Computed values

r2SCAN meta-GGA gives Ir (Fm3̄m) (in compression along [110], other stresses relaxed) (remark: past the first instability in r2SCAN) a shortest Ir-Ir distance (among the unstrained crystal's neighbours, at the highest stress) of 2.24 Å and a longest Ir-Ir distance (among the unstrained crystal's neighbours, at the highest stress) of 2.81 Å.
rev-vdW-DF2 gives Ir3Si5 (P21/c) a shortest Ir-Ir distance of 2.906 Å, a shortest Ir-Si distance of 2.340 Å and a shortest Si-Si distance of 2.535 Å.
rev-vdW-DF2 gives antifluorite Ir₂P a shortest Ir-Ir distance of 2.787 Å and a shortest Ir-P distance of 2.414 Å.